First-principles data

Crystal & Symmetry & System & Theory & Remark & Result & experimental value \\
\hline
ZrNbCN & Pmm2 & 2 + 2 superlattice & PET-OMat-S (machine-learned potential) & - & isotropic shear modulus μ (Hill approximation) 158.9 GPa; isotropic Young's modulus in the Voigt–Reuss–Hill (VRH) scheme 392.6 GPa & - \\
V2TaTiC4 & P2/c & 2 + 2 superlattice & SevenNet-l3i5 (machine-learned potential) & - & isotropic shear modulus μ (Hill approximation) 160.0 GPa; isotropic Young's modulus in the Voigt–Reuss–Hill (VRH) scheme 404.8 GPa; ν$_H$ 0.265; longitudinal wave velocity of the polycrystalline aggregate 7.934 km/s; transverse sound velocity v$_t$ of the polycrystalline aggregate 4.485 km/s; Debye temperature from elastic wave velocities 692.0 K & - \\
orthorhombic Ga$_2$AlInSb$_4$ & Pmm2 & superlattice with a 1 + 1 repeat & PBE & doubtful & isotropic shear modulus μ (Hill approximation) 21.83 GPa; isotropic Young's modulus in the Voigt–Reuss–Hill (VRH) scheme 56.08 GPa; ν$_H$ 0.285; empirically estimated Vickers hardness 3.296 GPa; longitudinal wave velocity of the polycrystalline aggregate 3.795 km/s; transverse sound velocity v$_t$ of the polycrystalline aggregate 2.082 km/s & - \\
trigonal CdMgZn$_2$Se$_2$S$_2$ & P3m1 & superlattice with a 2 + 2 repeat & PET-OMat-S+D3(BJ) (machine-learned potential) & - & isotropic shear modulus μ (Hill approximation) 21.30 GPa; isotropic Young's modulus in the Voigt–Reuss–Hill (VRH) scheme 57.09 GPa; elastic modulus C$_{11}$ 87.40 GPa; elastic modulus C$_{12}$ 46.46 GPa; elastic modulus C$_{13}$ 39.54 GPa; elastic modulus C$_{33}$ 110.1 GPa & - \\
monoclinic HfTiZr$_2$N$_4$ & Cm & superlattice with a 1 + 1 repeat & PET-OMat-S (machine-learned potential) & - & isotropic shear modulus μ (Hill approximation) 134.1 GPa; isotropic Young's modulus in the Voigt–Reuss–Hill (VRH) scheme 338.8 GPa; maximum phonon frequency at Γ (simulation cell) 538.5 cm^-1; ν$_H$ 0.263; longitudinal wave velocity of the polycrystalline aggregate 7.039 km/s; transverse sound velocity v$_t$ of the polycrystalline aggregate 3.990 km/s & - \\
rhombohedral ZnCdC$_2$O$_6$ & R32 & superlattice with a 2 + 2 repeat & MACE-MPA-0 (machine-learned potential) & - & isotropic shear modulus μ (Hill approximation) 38.56 GPa; isotropic Young's modulus in the Voigt–Reuss–Hill (VRH) scheme 102.8 GPa; ν$_H$ 0.333; longitudinal wave velocity of the polycrystalline aggregate 5.832 km/s; transverse sound velocity v$_t$ of the polycrystalline aggregate 2.916 km/s; Debye temperature from elastic wave velocities 439.2 K & - \\
NiPd & P-3m1 & 2 + 2 superlattice & PET-OMat-S (machine-learned potential) & - & isotropic shear modulus μ (Hill approximation) 50.70 GPa; isotropic Young's modulus in the Voigt–Reuss–Hill (VRH) scheme 138.8 GPa; ν$_H$ 0.369; longitudinal wave velocity of the polycrystalline aggregate 4.860 km/s; transverse sound velocity v$_t$ of the polycrystalline aggregate 2.216 km/s; Debye temperature from elastic wave velocities 314.1 K & - \\
trigonal FeCo$_2$Ni & P3m1 & - & SevenNet-0 (machine-learned potential) & - & isotropic shear modulus μ (Hill approximation) 85.02 GPa; isotropic Young's modulus in the Voigt–Reuss–Hill (VRH) scheme 221.8 GPa; elastic modulus C$_{11}$ 277.5 GPa; elastic modulus C$_{12}$ 141.4 GPa; elastic modulus C$_{13}$ 100.8 GPa; elastic modulus C$_{33}$ 485.5 GPa & - \\
tetragonal GeSi$_2$ & I4$_1$/amd & - & PBEsol & - & isotropic shear modulus μ (Hill approximation) 58.81 GPa; isotropic Young's modulus in the Voigt–Reuss–Hill (VRH) scheme 143.5 GPa; elastic modulus C$_{11}$ 173.0 GPa; elastic modulus C$_{12}$ 28.62 GPa; elastic modulus C$_{13}$ 56.05 GPa; elastic modulus C$_{33}$ 142.2 GPa & - \\
monoclinic ordered NiGe$_{0.5}$Si$_{0.5}$ & P2$_1$ & - & MACE-MPA-0 (machine-learned potential) & - & isotropic shear modulus μ (Hill approximation) 44.59 GPa; isotropic Young's modulus in the Voigt–Reuss–Hill (VRH) scheme 122.2 GPa; maximum phonon frequency at Γ (simulation cell) 338.9 cm^-1 & - \\
LaYCF & R-3m & 2 + 2 superlattice & PET-MAD-S 1.6 (machine-learned potential) & - & isotropic shear modulus μ (Hill approximation) 51.99 GPa; isotropic Young's modulus in the Voigt–Reuss–Hill (VRH) scheme 126.0 GPa; elastic modulus C$_{11}$ 151.8 GPa; elastic modulus C$_{12}$ 38.38 GPa; elastic modulus C$_{13}$ 38.38 GPa; elastic modulus C$_{33}$ 124.9 GPa & - \\
zincblende AlP & - & - & MACE-MPA-0+D3(BJ) (machine-learned potential) & - & isotropic shear modulus μ (Hill approximation) 43.71 GPa; isotropic Young's modulus in the Voigt–Reuss–Hill (VRH) scheme 114.7 GPa; elastic modulus C$_{11}$ 135.4 GPa; elastic modulus C$_{12}$ 84.99 GPa; elastic modulus C$_{44}$ 63.22 GPa; ν$_H$ 0.312 & - \\
triclinic Ba$_2$AsPBr$_2$ & P1 & superlattice with a 1 + 1 repeat & SevenNet-l3i5 (machine-learned potential) & - & isotropic shear modulus μ (Hill approximation) 10.46 GPa; isotropic Young's modulus in the Voigt–Reuss–Hill (VRH) scheme 28.25 GPa; maximum phonon frequency at Γ (simulation cell) 288.3 cm^-1; ν$_H$ 0.350; longitudinal wave velocity of the polycrystalline aggregate 3.220 km/s; transverse sound velocity v$_t$ of the polycrystalline aggregate 1.545 km/s & - \\
triclinic Ge$_2$SnSiO$_8$ & P1 & superlattice with a 1 + 1 repeat & MACE-MPA-0+D3(BJ) (machine-learned potential) & - & isotropic shear modulus μ (Hill approximation) 21.12 GPa; isotropic Young's modulus in the Voigt–Reuss–Hill (VRH) scheme 44.88 GPa; maximum phonon frequency at Γ (simulation cell) 987.0 cm^-1; ν$_H$ 0.062; longitudinal wave velocity of the polycrystalline aggregate 3.478 km/s; transverse sound velocity v$_t$ of the polycrystalline aggregate 2.376 km/s & - \\
rhombohedral HgZnTeSe & R3m & - & Stillinger-Weber (force field) & - & isotropic shear modulus μ (Hill approximation) 19.13 GPa; isotropic Young's modulus in the Voigt–Reuss–Hill (VRH) scheme 51.47 GPa; elastic modulus C$_{11}$ 77.23 GPa; elastic modulus C$_{12}$ 41.55 GPa; elastic modulus C$_{13}$ 42.50 GPa; elastic modulus C$_{33}$ 94.40 GPa & - \\
monoclinic MgCdSi$_2$As$_2$P$_2$ & C2 & superlattice with a 1 + 1 repeat & MACE-MPA-0 (machine-learned potential) & - & isotropic shear modulus μ (Hill approximation) 26.63 GPa; isotropic Young's modulus in the Voigt–Reuss–Hill (VRH) scheme 71.36 GPa; maximum phonon frequency at Γ (simulation cell) 422.8 cm^-1; ν$_H$ 0.340; longitudinal wave velocity of the polycrystalline aggregate 5.461 km/s; transverse sound velocity v$_t$ of the polycrystalline aggregate 2.691 km/s & - \\
AgCuPdSn & Pm & - & PET-OMat-S (machine-learned potential) & - & isotropic shear modulus μ (Hill approximation) 24.34 GPa; isotropic Young's modulus in the Voigt–Reuss–Hill (VRH) scheme 67.90 GPa; maximum phonon frequency at Γ (simulation cell) 179.4 cm^-1; ν$_H$ 0.395; longitudinal wave velocity of the polycrystalline aggregate 3.772 km/s; transverse sound velocity v$_t$ of the polycrystalline aggregate 1.571 km/s & - \\
hexagonal TiSiC$_2$ & P6$_3$mc & - & MACE-MPA-0+D3(BJ) (machine-learned potential) & - & isotropic shear modulus μ (Hill approximation) 54.51 GPa; isotropic Young's modulus in the Voigt–Reuss–Hill (VRH) scheme 148.4 GPa; elastic modulus C$_{11}$ 292.1 GPa; elastic modulus C$_{12}$ 189.5 GPa; elastic modulus C$_{13}$ 108.1 GPa; elastic modulus C$_{33}$ 244.2 GPa & - \\
Cu2RhNiAl4 & Pmm2 & - & PET-OMat-S (machine-learned potential) & - & isotropic shear modulus μ (Hill approximation) 50.63 GPa; isotropic Young's modulus in the Voigt–Reuss–Hill (VRH) scheme 135.7 GPa; maximum phonon frequency at Γ (simulation cell) 340.7 cm^-1; ν$_H$ 0.341; longitudinal wave velocity of the polycrystalline aggregate 5.760 km/s; transverse sound velocity v$_t$ of the polycrystalline aggregate 2.832 km/s & - \\
tetragonal HfScN$_2$ & P4/mmm & superlattice with a 1 + 1 repeat & SevenNet-l3i5 (machine-learned potential) & - & isotropic shear modulus μ (Hill approximation) 131.6 GPa; isotropic Young's modulus in the Voigt–Reuss–Hill (VRH) scheme 333.4 GPa; ν$_H$ 0.267; longitudinal wave velocity of the polycrystalline aggregate 6.752 km/s; transverse sound velocity v$_t$ of the polycrystalline aggregate 3.808 km/s; Debye temperature from elastic wave velocities 558.6 K & - \\
AlAs & - & - & GFN1-xTB (tight binding) & - & isotropic shear modulus μ (Hill approximation) 27.43 GPa; isotropic Young's modulus in the Voigt–Reuss–Hill (VRH) scheme 72.36 GPa; elastic modulus C$_{11}$ 89.55 GPa; elastic modulus C$_{12}$ 55.32 GPa; elastic modulus C$_{44}$ 37.63 GPa; ν$_H$ 0.319 & shear modulus 42.4 GPa, Young's modulus 116 GPa, C11 120.2 GPa, C12 57.5 GPa (zincblende), C44 57 GPa (zincblende, 298 K), Poisson's ratio 0.27 \\
orthorhombic Mg$_2$CdAsP & Pmm2 & superlattice with a 1 + 1 repeat & MACE-MPA-0 (machine-learned potential) & - & isotropic shear modulus μ (Hill approximation) 25.05 GPa; isotropic Young's modulus in the Voigt–Reuss–Hill (VRH) scheme 65.68 GPa; maximum phonon frequency at Γ (simulation cell) 263.4 cm^-1 & - \\
orthorhombic Nb$_2$Re & Fmmm & - & MACE-MPA-0 (machine-learned potential) & - & isotropic shear modulus μ (Hill approximation) 81.69 GPa; isotropic Young's modulus in the Voigt–Reuss–Hill (VRH) scheme 222.3 GPa; maximum phonon frequency at Γ (simulation cell) 224.2 cm^-1; ν$_H$ 0.361; longitudinal wave velocity of the polycrystalline aggregate 5.556 km/s; transverse sound velocity v$_t$ of the polycrystalline aggregate 2.594 km/s & - \\
trigonal Mn$_3$Cu$_3$Sn$_2$ & P$\bar{3}$m1 & superlattice with a 2 + 2 repeat & MACE-MPA-0 (machine-learned potential) & - & isotropic shear modulus μ (Hill approximation) 37.20 GPa; isotropic Young's modulus in the Voigt–Reuss–Hill (VRH) scheme 84.88 GPa & - \\